DFT results

clean Ir(111) surface, Co atom (bonded to 7 C, and to 2 Ir of the surface) of intact adsorbed CoCp(CO)2, surface coverage 0.98 nm⁻² | r2SCAN+rVV10 (remark: partly dissociated, with a bond stretched by over 18%; at best metastable, as a reacted form is lower) | minimum bond distance r$_{min}$(Co–C) 1.93 Å | distance from Co to its farthest bonded C neighbor 2.16 Å | smallest r(Co–Ir) to a substrate atom 2.50 Å | longest adsorbate–surface Co–Ir bond 2.98 Å | height above the topmost non-hydrogen atom of the adsorbate-free surface 2.2 Å
pristine RuAl(110), Co atom (in C10H8Co; bonded to 10 C, and to Ru of the surface) of reacted CoCp2 (split into C10H8Co (on Ru) and 2 × H (on Ru)), surface coverage 1.00 nm⁻² | r2SCAN+rVV10 (remark: other products may be lower) | minimum bond distance r$_{min}$(Co–C) 2.03 Å | distance from Co to its farthest bonded C neighbor 2.17 Å | bond length between adsorbate Co and surface Ru 2.85 Å | height above the topmost non-hydrogen atom of the adsorbate-free surface 3.2 Å